Simulation summary

When SiH2Cl2 adsorbed on bare Ag(111) (coverage 0.87 per nm², intact) is calculated with r2SCAN+rVV10, the minimum nonbonded Cl(ads)···Ag(surf) distance is 3.19 Å, the largest change in Si-H bond length on adsorption is 0.010 Å and the largest change in Si-Cl bond length on adsorption is 0.007 Å.